DFT results

* CuCl2(001), reaction Cu* + 2 Cl* + NMe3(g) → Cu vacancy + CuCl2(NMe3)(g) at a top Cu atom (originally bonded to 4 Cl), 1.67 nm² cell: r2SCAN+rVV10 (remark: not checked against measurements; a lower magnetic state may exist) ΔE_overall per atom removed 1.99 eV
* crystalline MgCl2 (R-3m), etch reaction MgCl2(s) + 2 CO(g) → MgCl2(CO)2(g): r2SCAN+rVV10 ΔE_overall per atom removed 1.77 eV
* a-Al2O3 with an areal fluorine density of 7.2×10¹⁴ cm⁻², reaction Al* + 3 F* + 2 Hacac(g) → Al vacancy + AlF(acac)2(g) + 2 HF(g) at a top Al atom (originally bonded to 2 O and 2 F), 1.11 nm² cell: r2SCAN+rVV10 (remark: this method missed its lab check on which materials etch; one patch of a glass that a learned potential made; the surface is metastable, as it has a lower form) ΔE_overall per atom removed 2.21 eV
* fluorine-terminated m-HfO2(-111) with a F surface density of 18.3 nm⁻², reaction Hf* + 4 F* + PMe3(g) → Hf vacancy + HfF4(PMe3)(g) at a top Hf atom (originally bonded to already come out onto the surface, 6.3 Å from its site, and has 6 F), in a rebuilt form of the surface, 1.31 nm² cell: r2SCAN+rVV10 (remark: not checked against measurements; the surface has many rebuilt forms, and lower ones may exist; the surface is metastable, as it has a lower form) ΔE_overall per atom removed 1.86 eV